Simulation summary

compound	case	theory	remark	²⁹Si Fermi contact term [MHz]	anisotropic part b of the silicon-29 hyperfine interaction (where A∥ = a + 2b) [MHz]
c-Si	complex of a substitutional gold atom and lithium in an interstitial position (Au_Si–Liᵢ), charge +1, spin 3/2, about C3v symmetry, nucleus: Si with 4 Si at 2.35 to 2.36 Å, 5.86 Å from the atom with the most spin, mean of 3 alike	PBEsol on HSE06 geometries	the ground state is unsure; the isotropic part lacks core polarization	-5.23	-1.57